- triclinic S3Sn2Te (space group #1), As dopant on a Te site (site 1 of 2), substitution level 1/4: HSE06+D3(BJ) density of states within about 0.4 eV of the Fermi level 0.085 states/eV per atom
- B5P2AsSb2 (space group C2), (100) surface, 15.3 Å film: HISS theoretical band gap 1.02 eV
- Sc3Pd2Zn (space group P4/mmm), (110) surface, 7.0 Å film: r2SCAN meta-GGA work function 3.65 eV
- monoclinic Mo2S3Te3W (space group #8), freestanding sheet, 1L: r2SCAN+rVV10 electron effective mass 0.59 electron masses
- cubic AsFeMn (space group #216): PBEsol+SOC magnetic moment 0.67 μB per atom
- monoclinic AuCoHf2(100) surface (space group #11), film 10.0 angstroms in thickness: MS-PBEl density of states within about 0.2 eV of the Fermi level 0.886 states/eV per atom
- monoclinic PbS2Sn(010) surface (space group #12), film 16.4 angstroms in thickness: r2SCAN meta-GGA mean distance to the nearest neighbour 2.672 Å, distance between the film's outermost nuclei 15.53 Å, shortest distance between two atoms 2.617 Å
- MgTiZn2 (space group Fm-3m): HSE06 hybrid DFT density of states within about 0.2 eV of the Fermi level 0.388 states/eV per atom, mean Fermi velocity 4.859 10⁵ m/s
- monoclinic As3Ba(110) surface (space group #14), film 9.9 angstroms in thickness: GGA-PBEsol surface energy 0.43 J/m²
- monoclinic F3O2Re (space group #14), Cl dopant on an O site (site 2 of 2), substitution level 1/16: r2SCAN meta-GGA (remark: doubtful: it includes the strain energy of another functional's geometry) substitution energy 1.41 eV
- rhombohedral KScSeTe(11-20) surface (space group #160), film 6.1 angstroms in thickness: GGA-PBEsol electron affinity 3.32 eV
- tetragonal BIr4Mg2Sc2(101) surface (space group #139), film 18.7 angstroms in thickness: HSE12s theoretical band gap 0.00 eV
- monoclinic LaTe4Tl5(100) surface (space group #12), film 9.9 angstroms in thickness: HSE06 hybrid DFT mean distance to the nearest neighbour 3.255 Å, distance between the film's outermost nuclei 7.853 Å, shortest distance between two atoms 3.186 Å
- rhombohedral N2Ti4Zr (space group #166), W dopant on a Ti site (site 2 of 2), substitution level 1/16: MACE-MPA-0 (machine-learned potential) substitution energy 1.66 eV
- pyrite-type PdSe2, Zn dopant on a Pd site, substitution level 1/8: r2SCAN+SOC (remark: doubtful: it includes the strain energy of another functional's geometry) substitution energy -0.16 eV
- delafossite CuLaO2, vanadium dopant on a Cu site, substitution level 1/8: HSE06 hybrid DFT theoretical widest gap near the Fermi level 1.161 eV, theoretical gap between filled and empty levels 1.161 eV, net spin moment of the cell 2 μB
- trigonal S2Se6TaW3 (space group #156), Bi dopant on a S site (site 2 of 2), substitution level 1/6: DFT-LDA (remark: doubtful: it includes the strain energy of another functional's geometry) substitution energy 3.13 eV
- monoclinic Al3BNP3(010) surface (space group #8), film 8.7 angstroms in thickness: HSE06 hybrid DFT ionization energy 5.65 eV
- triclinic Ba3GaZn3 (space group #2): OFR2 density of states within about 0.4 eV of the Fermi level 0.837 states/eV per atom
- monoclinic Co4MnNi8 (space group #12): HSE06 hybrid DFT (remark: doubtful: it includes the strain energy of another functional's geometry) formation energy -0.10 eV per atom
- tetragonal CuHfMoTi (space group #99), neutral vacant Mo site, simulation box of 32 atoms: HSE06 hybrid DFT density of states within about 0.4 eV of the Fermi level 0.729 states/eV per atom
- Br2FY, freestanding sheet: r2SCAN+rVV10 electron affinity 3.53 eV
- orthorhombic Ag2CaMg5 (space group #71): HSE06 hybrid DFT density of states within about 0.2 eV of the Fermi level 0.450 states/eV per atom
- As3PTe6 (space group Cm): rVV10 mean distance from As to its 6 nearest neighbours 2.984 Å, mean distance from P to its 6 nearest neighbours 2.967 Å